Simulation summary

With EV93, we obtain for a (010) slab of Rh3Zn2Al (Cmmm) (12.6 Å thin film) a vacuum work function of 4.26 eV.

Calculations on Cl_I (2-fold site) in Cs2CaI4 (I4/mmm) (1 in every 20 substituted) with r²SCAN+D3(BJ)-ATM yield a substitution energy E_sub of -0.63 eV.